DD-RSH-CAM predicts that an Al-for-Cd substitution (Al(Cd)) in ordered Mg0.75Cd0.25Te (P-43m, cubic) (alloy with ordered site occupancies) has a nearest-neighbour distance dNN of Al (neighbour: Te), charge +1 of 2.63 angstrom and an off-center displacement of Al (charge state +1) of 0.01 angstrom.